| Formula | Case | Functional | Remark | ω$_{harm}$ [cm-1] |
|---|---|---|---|---|
| α-cristobalite SiO2(101) with 4.9 single silanols per nm² | band of the Mo-Cl stretch of Cl bonded to Mo (one mode per cell) at the reacting site after the step O-MoCl3(OH)* + H2O → O-MoCl2(OH)2* + HCl (earlier: MoCl5 binds at O-H and loses Cl as HCl, then H2O replaces the grafted group's Cl with OH, releasing HCl), 1.6 nm² cell | rev-vdW-DF2 | such values missed their lab check in r2SCAN+rVV10; the product may have lower forms | 397 |